PBEsol gives the band of the Mo-Cl stretch of Cl bonded to Mo (one mode per cell) at the reacting site after the step O-MoCl4* + AlMe3 → O-MoMeCl3* + AlMe2Cl (earlier: MoCl5 binds at O-H and loses Cl as HCl) on SiO2(101) (α-cristobalite, 4.9 single silanols/nm²) (slab model with a cell area of 1.6 nm²) (remark: not checked against measurements; the product may have lower forms; less sure, as it couples to atoms that were held) an infrared band strength per cell for out-of-plane polarisation of 14 km/mol.

PBEsol gives the band of the symmetric Si-Cl stretch of Cl bonded to Si (mixed with the Si-Si stretch of Si bonded to three Cl and Si; the higher in wavenumber of 2 such; one mode per cell) at the reacting site after the step SiHCl3(g) → SiCl3* + H* (at the two atoms of one dimer (bare Si and bare Si)) on Si(001)-2×1 surface without adsorbates (slab model with a cell area of 2.4 nm²) (remark: not checked against measurements; the product may have lower forms; rough, from few k-points) an in-plane IR intensity per cell (x + y) of 140 km/mol.